Calculated properties

Within HSE06, a thin (11-20)-oriented layer of In4P3Sb (≈11-Å-thick layer, film plane {110} in the underlying cubic frame, outermost Sb exchanged for As) is found to have an electron affinity χ of 3.94 eV.
V7Pt (I4/mmm) was studied in MACE-MPA-0 (machine-learned potential), where its V/N equals 13.6 Å³/atom.
Within r2SCAN+rVV10, a neutral vacant In site (site 1 of 4) in In4Ga3PAs6 (P1, triclinic) (28-atom supercell) (remark: doubtful: the moment doesn't fit the electron count, so bands are partly filled on this k-mesh) is found to have a calculated max. energy gap near E_F of 0.330 eV and a calculated electronic gap between occupied and empty levels of 0.000 eV.
Within HSE06, Sr4PSbICl (P2/m) (remark: doubtful: the cell and its end members may not have kept one structure) is found to have a mixing energy relative to Sr4PSbI2 and Sr4PSbCl2 in the P2/m structure of 29.54 meV atom⁻¹.